AlN(10-10), with one NH2 on each top Al and one H on each top N, surface N atom (bonded to 2 H, and to W of the adsorbate; 2.7 Å above the adsorbate-free surface's top heavy atom) beside reacted WF6 (split into F5H2NW (with NH2 from the slab, on N) and F (on Al)), coverage 1.08 per nm²
functional: r²SCAN+rVV10
remark: other products may be lower
bond length N-H: 1.01 Å
bond length N-W (to the adsorbate): 1.95 Å